Calculated properties

At the DFT (r2SCAN) level, N on Ge's site in diamond-cubic Ge [Fd-3m] (at the measured lattice, charge +1) shows a Bader charge of Ge (mean over 4 atoms 2.1 Å from the defect's centre) of 0.36 e and a Bader charge of Ge (mean over 11 atoms 3.9 Å from the defect's centre) of -0.01 e.